Calculated properties

## Si2CN4 (silicon carbodiimide nitride) (Aea2, No. 41), Hf_Si
DFT-HSE06 results
remark: this charge state isn't settled
nearest-neighbour Hf–N distance, charge state 0: 2.01 angstrom
off-centre displacement of the Hf atom at charge 0: 0.28 angstrom
nearest-neighbour Hf–N distance, charge state -2: 1.98 angstrom
off-centre displacement of the Hf atom at charge -2: 0.47 angstrom
nearest-neighbour Hf–N distance, charge state -3: 1.98 angstrom
off-centre displacement of the Hf atom at charge -3: 0.64 angstrom